Calculated properties

Calculations on the (001) surface of SrZnO2 (Pnma) (16.9 Å film) with HSE06@PBE yield an E$_{vac}$ − E$_{CBM}$ of 3.0 eV.